Simulation summary

r2SCAN run on Zr2CoGa8 in P4/mmm, (113) surface, no spin finished: surface formation energy = 0.93 J m-2